First-principles data

Q: What does transition-state theory on ωB97M-V//r²SCAN+rVV10 give for the reaction C-H* + RuO4 → C-(RuO4·H)* at a full inhibitor layer of acetic acid (bound by AcOH + OH* → C2H3O2* + H2O; 0.7 per nm²) on methylated amorphous SiO$_{2}$ with 2.8 Si-CH$_{3}$/nm² and 1.4 OH/nm² (model of SiOCH) (A = 1.45 nm², P = 10 Pa) (remark: not checked against measurements; its electronic state is in doubt; one patch of a glass that a learned potential made; the product can fall back, so it assumes a further step that takes 1 s; the slab may have a lower form; with estimated vibrations)?
A: The log10 of the net rate per site in s⁻¹, ignoring competing reactions (150 °C) is -8.5, the log10 of the net rate per site in s⁻¹, ignoring competing reactions (250 °C) is -6.8 and the log10 of the net rate per site in s⁻¹, ignoring competing reactions (350 °C) is -5.6.